Computed values

When ordered Ga0.25Al0.75N [Cm, monoclinic] (Cm order) is calculated with PET-OMat-S (machine-learned potential), the energy relative to the Pm ordering with 38% unlike pairs is 0.912 meV per atom.